DFT results

Compound & Symmetry & Case & Functional & Remark & Result \\
\hline
MoSeTe & P-3m1 & - & PBE+D3(BJ) & - & hole effective mass (harmonic mean over directions) 1.094 m₀ \\
Hf2ZrS2Se4 & Cm & - & rVV10 & - & hole effective mass (harmonic mean over directions) 0.574 m₀; Voigt–Reuss–Hill shear modulus 23.22 GPa; VRH-averaged elastic modulus E 57.42 GPa; isotropic Poisson ratio (VRH) 0.236 \\
MgSn2GeO4 & Pm & freestanding sheet, 2 layers & r2SCAN+rVV10 & - & hole effective mass (harmonic mean over directions) 1.079 m₀ \\
Lu2InSbO6 & R3 & - & PBE & - & hole effective mass (harmonic mean over directions) 2.449 m₀; Voigt–Reuss–Hill shear modulus 51.47 GPa; VRH-averaged elastic modulus E 136.0 GPa; highest zone-center phonon frequency of the computed cell 574.6 cm-1; isotropic Poisson ratio (VRH) 0.321; aggregate compressional wave velocity VP 4.973 km s⁻¹ \\
2H-WTe2 & P6_3/mmc & freestanding sheet, 4 layers & LDA (VWN) & doubtful & hole effective mass (harmonic mean over directions) 0.420 m₀ \\
ordered Mg0.5Cd0.25Zn0.25O & P4/mmm & - & r2SCAN & doubtful & hole effective mass (harmonic mean over directions) 0.679 m₀ \\
Al3As2Sb & I-4m2 & - & PBEsol+D3(BJ) & - & hole effective mass (harmonic mean over directions) 0.207 m₀ \\
MgInAlO4 & R3m & - & PBE & - & hole effective mass (harmonic mean over directions) 2.529 m₀ \\
NaBiSO & I4_1md & - & r2SCAN & - & hole effective mass (harmonic mean over directions) 0.333 m₀ \\
MgSnSiO5 & Amm2 & - & PBE & doubtful & hole effective mass (harmonic mean over directions) 2.751 m₀ \\
ordered In0.625Ga0.125Al0.25P & Fmm2 & - & PBEsol & - & hole effective mass (harmonic mean over directions) 0.203 m₀; mixing enthalpy with respect to I-42m In3AlP4 and I-42m Ga3AlP4 8.925 meV atom⁻¹ \\
Mg2Zn2Cd2SSe5 & P3m1 & - & PBEsol & - & hole effective mass (harmonic mean over directions) 0.345 m₀ \\
GeBi2Te4 & R3m & - & PBEsol & - & hole effective mass (harmonic mean over directions) 0.296 m₀ \\
In2ScAlO6 & R3 & - & PBEsol & - & hole effective mass (harmonic mean over directions) 1.553 m₀; Voigt–Reuss–Hill shear modulus 77.28 GPa; VRH-averaged elastic modulus E 203.4 GPa; second-order elastic constant C11 321.0 GPa; second-order elastic constant C12 164.4 GPa; second-order elastic constant C13 116.7 GPa \\
ScNbN2Br2 & Pmm2 & freestanding sheet, 1 layer & LDA & - & hole effective mass (harmonic mean over directions) 0.236 m₀ \\
ordered AlTa0.5Nb0.5O4 & P2 & - & PBEsol & doubtful & hole effective mass (harmonic mean over directions) 1.765 m₀ \\
ordered In0.5Al0.5N & P3m1 & - & PBE & - & hole effective mass (harmonic mean over directions) 0.386 m₀ \\
ordered Rb0.5K0.5TcO4 & I-4 & - & revPBE & doubtful & hole effective mass (harmonic mean over directions) 8.146 m₀ \\
ordered Ba0.5Sr0.5Zr0.5Ti0.5O3 & F-43m & - & WC & doubtful & hole effective mass (harmonic mean over directions) 1.198 m₀ \\
ordered GaSe0.5S0.5 & C2/m & freestanding sheet, 1 layer & rev-vdW-DF2 & doubtful & hole effective mass (harmonic mean over directions) 2.996 m₀ \\
La4ScAlLu2O12 & Cm & - & PBE & doubtful & hole effective mass (harmonic mean over directions) 3.443 m₀ \\
ZnZrO3 & C2/m & - & r2SCAN+D3(BJ) & - & hole effective mass (harmonic mean over directions) 0.917 m₀ \\
ordered Ge1.5Sn0.5SiN4 & Pm & - & PBE & - & hole effective mass (harmonic mean over directions) 1.576 m₀; mixing enthalpy with respect to Pm Ge3Si3N8 and Pm Ge3Sn3N8 30.18 meV atom⁻¹ \\
Ge2CO2 & I-4m2 & freestanding sheet, 2 layers & PBE+D3 & doubtful & hole effective mass (harmonic mean over directions) 0.612 m₀ \\
Na2BiSbO6 & R3 & - & mBJ & doubtful & hole effective mass (harmonic mean over directions) 5.990 m₀ \\
ordered Sn0.1Ge0.2Si0.7 & P1 & - & PBE & - & hole effective mass (harmonic mean over directions) 0.183 m₀ \\
SiGeC4N8 & P-43m & - & WC & doubtful & hole effective mass (harmonic mean over directions) 1.058 m₀ \\
Ge2Sn3SiN8 & Pm & - & PBEsol & doubtful & hole effective mass (harmonic mean over directions) 3.394 m₀ \\
vacancy-ordered double perovskite Cs2PtI6 & - & - & PBEsol & doubtful & hole effective mass (harmonic mean over directions) 0.759 m₀ \\
PbCdTe2 & R3m & - & PBEsol+D3 & - & hole effective mass (harmonic mean over directions) 0.399 m₀ \\
SnWO5 & Cm & - & PBEsol & doubtful & hole effective mass (harmonic mean over directions) 5.487 m₀ \\
Y2HfZrO7 & Imma & - & PBE & doubtful & hole effective mass (harmonic mean over directions) 0.810 m₀ \\